Simulation summary

According to LAK on r2SCAN geometries, a Zn atom (bonded to 4 O; 3.67 Å from the defect) at an O vacancy holding one H (charge +1; as H on metal; the missing O was bonded to 2 In and 2 Zn; nearest metals Zn at 1.7 Å, In at 2.3 Å, Zn at 2.4 Å, In at 2.8 Å and Zn at 4.3 Å) in low-density amorphous structure of InGaZnO4 at 5.24 grams per cubic centimetre (remark: such values missed their lab check; a learned potential made the glass; includes a lasting rearrangement of the glass) has a quadrupole coupling C_Q of ⁶⁷Zn of 37.9 MHz.